When a slab cut parallel to the (101̄1) plane of Sn₄Cu₂Ag (thickness ≈ 7 Å, indices referred to the ordered cell, Bi substituted for the outermost Sn) is calculated with DFT (PBEsol), the D(E) averaged from about 0.2 eV below to about 0.2 eV above E_F is 0.357 states/eV per atom. When the AlB₃P₂As₂(112̄0) surface (space group #156) (5.1 Å thin film) is calculated with DFT (PBEsol), the D(E) averaged from about 0.2 eV below to about 0.2 eV above E_F is 0.273 states/eV per atom. We ran optB88-vdW on the Pd₃Se₂(0001) surface (space group #155) (5.2 Å thin film) and found that its D(E) averaged from about 0.2 eV below to about 0.2 eV above E_F is 1.059 states/eV per atom. When Cu₃Pt (space group #139) is calculated with DFT (PBEsol), the D(E) averaged from about 0.2 eV below to about 0.2 eV above E_F is 0.340 states/eV per atom and the average electron speed at the Fermi level is 7.169 10⁵ m/s. When ScZrTe (space group P4/nmm) is calculated with DFT (r2SCAN), the D(E) averaged from about 0.2 eV below to about 0.2 eV above E_F is 0.645 states/eV per atom. When VAuAg₂S₄ (space group #121) is calculated with DFT (PBEsol), the D(E) averaged from about 0.2 eV below to about 0.2 eV above E_F is 0.192 states/eV per atom, the shear modulus (VRH average) is 8.60 GPa, the Hill-averaged Young's modulus is 24.85 GPa, the single-crystal elastic constant C11 is 89.97 GPa, the single-crystal elastic constant C12 is 71.48 GPa and the single-crystal elastic constant C13 is 68.90 GPa. We ran WC on a (0001)-oriented surface of Ir (iridium) (space group #194) (4.4 Å thin film) and found that its D(E) averaged from about 0.2 eV below to about 0.2 eV above E_F is 1.527 states/eV per atom. When the Zn₂ZrY(110) surface (space group #225) (4.8 Å thin film) is calculated with DFT (PBEsol) (remark: doubtful: the average over energy may be far from the value at the Fermi level itself, and can even change the other way), the D(E) averaged from about 0.2 eV below to about 0.2 eV above E_F is 1.254 states/eV per atom.